Computed values

When Al4PN3 [P-43m] is calculated with DFT (PBEsol), the density is 2.975 g/cm³, the mean distance to the nearest neighbour is 1.992 Å, the lattice constant a is 4.657 Å, the mean distance from N to its 4 nearest neighbours is 1.963 Å and the mean distance from P to its 4 nearest neighbours is 2.200 Å. When the (100) surface of rutile HfO2 [P42/mnm] (7.2 Å film) is calculated with DFT (PBE), the theoretical smallest direct gap is 3.964 eV. Experimentally, bulk HfO2 (phase not stated) has a smallest direct gap of 5.9 eV. When RuCo2 [C2/m] is calculated with DFT (r2SCAN), the density of states within about 0.2 eV of the Fermi level is 1.045 states/eV per atom, the spin polarisation near the Fermi level is -18.09 % and the largest spin moment on one atom is 1.801 μB. We ran DFT (PBEsol) on a substitutional Ni impurity at the Co site (NiCo) (13-fold site) in Fe5Co4Pt [P4/mmm] (25% Ni substitution) and found that its lattice constant a is 2.709 Å, its lattice constant c is 15.61 Å, its mean distance from the doped site to its 13 nearest neighbours is 2.588 Å and its change in volume per atom is 0.067 %.